Calculations on tetragonal Tc$_{2}$Ba$_{3}$O$_{7}$ (I4/mmm, #139) with DFT (r2SCAN) yield a formation energy per atom of -2.51 eV atom⁻¹.
With HSE06+D3, we obtain for monoclinic GaTe$_{2}$O$_{4}$F$_{3}$ (Pc, #7) a computed smallest valence-to-conduction band separation at the same k-point of 4.99 eV and a density of 4.65 g cm⁻³.
Calculations on a tetragonal WRh$_{2}$O$_{6}$(100) slab (P4$_{2}$/mnm, #136) with DFT (r2SCAN) yield a work function of 6.00 eV.
Calculations on hexagonal Sr$_{2}$GeO$_{3}$ (P6$_{3}$, #173) with DFT (r2SCAN) yield a density of 4.92 g cm⁻³, an energy relative to the most stable decomposition products of 131 meV atom⁻¹ and a cohesive energy per atom of 5.13 eV atom⁻¹.
With hybrid DFT (HSE06), we obtain for orthorhombic B$_{5}$C$_{2}$ (Pnma, #62) a computed energy gap of 3.58 eV.
Calculations on YAl3Se6 (P1) with r²SCAN+rVV10 yield a density of 4.13 g cm⁻³, an energy relative to the most stable decomposition products of 72 meV atom⁻¹ and a cohesive energy per atom of 4.40 eV atom⁻¹.
Calculations on hexagonal GaAg$_{3}$I$_{4}$ (P6$_{3}$/mmc, #194) with r²SCAN+rVV10 yield a net magnetic moment μ of 0.00 μB/atom.
Calculations on tetragonal ZnMn$_{2}$MgGe$_{2}$ (P4mm, #99) with DFT (r2SCAN) yield a computed energy gap of 0.00 eV.
Calculations on monoclinic TaIrO$_{5}$ (P2/m, #10) with r²SCAN+rVV10 yield a computed energy gap of 0.00 eV.
Calculations on triclinic MoH$_{2}$F$_{8}$ (P1, #1) with r²SCAN+rVV10 yield a modulus of rigidity of 6 GPa and a Young modulus of 15 GPa.
With r²SCAN+rVV10, we obtain for orthorhombic HfAl$_{2}$Te$_{5}$ (Cmcm, #63) a net magnetic moment μ of 0.00 μB/atom.
With r²SCAN+U, we obtain for monoclinic Mo$_{3}$Ni$_{2}$Li$_{2}$O$_{12}$ (C2/c, #15) a density of 4.45 g cm⁻³ and an energy relative to the most stable decomposition products of 66 meV atom⁻¹. As measured, Mo3Ni2Li2O12 (Pnma) has a density of 4.36 g/cm³ (single crystal).
Calculations on orthorhombic In$_{3}$LaO$_{6}$ (Pmc2$_{1}$, #26) with DFT (r2SCAN) yield a volume of 13.3 Å^3/atom.
Calculations on orthorhombic W$_{5}$SrGe$_{3}$ (Cmcm, #63) with DFT (r2SCAN) yield a density of 12.39 g cm⁻³, an energy relative to the most stable decomposition products of 293 meV atom⁻¹, a cohesive energy per atom of 5.82 eV atom⁻¹ and an electronic density of states at the Fermi level N(E$_{F}$) of 0.40 per eV per atom.
With hybrid DFT (HSE06), we obtain for Ba2ZrMoO6 (P4/mmm) a formation energy per atom of -2.91 eV atom⁻¹.
With r²SCAN+U, we obtain for monoclinic Fe$_{2}$O$_{3}$ (C2/m, #12) a modulus of rigidity of 66 GPa and a Young modulus of 175 GPa. As measured, Fe2O3 (R-3c) has a shear modulus of 91 GPa. As measured, Fe2O3 (hematite, R-3c) has a Young's modulus of 200 GPa (approximate).
Calculations on monoclinic VCrO$_{4}$ (P2/c, #13) with r²SCAN+U yield a net magnetic moment μ of 0.00 μB/atom.
With r²SCAN+U, we obtain for monoclinic AlInNi$_{2}$O$_{5}$ (P2$_{1}$, #4) a computed smallest valence-to-conduction band separation at the same k-point of 2.45 eV.
With DFT (r2SCAN), we obtain for Zn2WO5 (Pc) a net magnetic moment μ of 0.00 μB/atom.
With revTPSS, we obtain for cubic BeMn$_{3}$ (Pm-3n, #223) a volume of 9.7 Å^3/atom.
With DFT (r2SCAN), we obtain for MgFeCuAs2 (P3m1) a volume of 17.7 Å^3/atom.
Calculations on Sc3MgCo2 (P4/mmm) with DFT (r2SCAN) yield a maximum local moment m$_{max}$ of 1.32 μ_B, a magnetisation μ$_{0M}$ of 0.11 T, a magnitude of the spin polarisation P at the Fermi energy of 86 % and a FM stabilisation energy against the most favourable competing order of 12 meV per magnetic atom.
Calculations on tetragonal Hg$_{4}$Pd$_{3}$ (P4/mmm, #123) with r²SCAN+rVV10 yield a volume of 19.0 Å^3/atom.
Calculations on NiGe2O5 (P-1) with r²SCAN+U yield a volume of 9.6 Å^3/atom.